SrCaMgAl7 (P-4m2) by DFT-LDA -> average DOS within approximately ±0.4 eV of the Fermi level 0.289 states/eV per atom
MgAlInSiO6 (R3) by MACE-MPA-0 (machine-learned potential) -> V/N 10 Å^3/atom